DFT results

crystal & system & functional & remark & Cl 2p3/2 BE (vs. E$_{vac}$ of the adsorbate-free surface, one-point calibration to experiment) [eV] \\
\hline
amorphous Al2O3 with 7.2 OH per nm² & Cl atom (bonded to Si; accepting 2 H bonds from O) of intact adsorbed SiH2Cl2, coverage 0.90 per nm² & HSE06 ΔSCF on r2SCAN+rVV10 geometries & its lab check passed, but had no case like this; one small patch, and a learned potential made the glass; the surface is metastable, as it has a lower form; a bond of the surface opens & 203.50 \\